## InGaZnO4 (amorphous, low density, 5.24 g/cm³), Zn atom (neighbours O at 1.98, 1.99 and 2.01 Å; H at 1.73 Å; nearest metal Ga at 3.13 Å; 1.73 Å from the defect) at interstitial H (charge -1; as H on metal; nearest metals Zn at 1.7 Å, Zn at 1.8 Å, Zn at 3.5 Å, Ga at 3.6 Å and In at 3.7 Å)
DFT (r2SCAN) results
remark: such values missed their lab check; a learned potential made the glass; usually not the lowest form at this charge; includes a lasting rearrangement of the glass
quadrupole coupling C_Q of ⁶⁷Zn: -8.6 MHz
field-gradient asymmetry η: 0.24